According to ωB97M-V/SMD//B3LYP-D4, the aqueous cleavage of the Ge-Ge bond of GeH3-GeH3 (a cluster model of germanium) by OH⁻ with N(CH3)4⁺ (3 further explicit waters, etchant at 1 mol/L, its parts already together, direct path with no adduct) (remark: this method missed its lab check; a structure keeps a stray imaginary mode; ωB97M-V's barriers for Ge and SiGe are far above those from measured etch rates) has an activation free energy at 25 °C (largest rise from the reactants or any earlier minimum) of 99.8 kJ mol⁻¹ and a log10 of the reaction rate per bond in 1/s from the Eyring equation at 25 °C with the preassociated etchant complex at 1 M of -4.7.

According to r2SCAN+rVV10, the reaction Si-O + HBr → Si-Br + H-O of one molecule with one Si-O bond in Si₄₀O₄₀N₁₈C₁₀H₁₄ model of amorphous SiOCN with 11 at.% hydrogen (at one 1.67 Å bond picked for a low product, with the attacked Si bonded to 3 O and 1 C, and the leaving O to 2 Si at an angle of 153° to the bond, in the product) (remark: the glass is a bond-switching model) has a separation between the Si under attack and the departing O of 3.22 angstrom, a separation between the Si under attack and the incoming molecule's Br of 2.27 angstrom, a r(Br_mol···H_transferred) of 2.35 angstrom and an O(leaving)–H(transferred) distance of 0.97 angstrom.

According to DD-r2SCAN, Cu on Ga's site in zinc-blende GaSb in F-43m (net spin 1 μB at charge -1 and 0 μB at charge -2) (remark: depends on the cell's size; from an extrapolated curve; such barriers missed their lab check, and real ones can be far lower) has a classical hole-capture energy barrier from the crossing of the configuration-coordinate curves, initial charge -2 of 0.63 eV.

At the r2SCAN on HSE06 geometries level, Cr on Al's site in wurtzite AlN in P63mc (charge -2, spin 5/2, about C3v symmetry, nucleus: Al with 4 N at 1.82 to 1.91 Å, 3.16 Å from the atom with the most spin, mean of 3 alike) (remark: the isotropic part lacks core polarization) shows a ²⁷Al isotropic hyperfine coupling constant of 3.45 MHz and a b(²⁷Al) = (A∥ − A_iso)/2 of 0.49 MHz.